Calculated properties

[r2SCAN meta-GGA] orthorhombic TiGeSi (Fdd2): magnetization M = 0.00 Bohr magnetons per atom
[r2SCAN meta-GGA] Hf6PtPb (Pm-3): magnetization M = 0.00 Bohr magnetons per atom